Computed values

Crystal  Symmetry  Case  Theory  Result
trigonal Ga5AlPAs5  P3m1  Te on the As site (TeAs) (site 4 of 5), 20% Te doping  LDA  theoretical widest gap near the Fermi level 0.277 eV; theoretical gap between filled and empty levels 0.000 eV
monoclinic CuAl6(100) slab  C2/m  d_slab = 11.2 Å  MACE-MPA-0 (machine-learned potential)  surface energy 0.80 J/m²